Simulation summary

r²SCAN+rVV10 gives RbScBr<sub>3</sub> (P6<sub>3</sub>/mmc) a volume per atom of 30.5 Å^3/atom.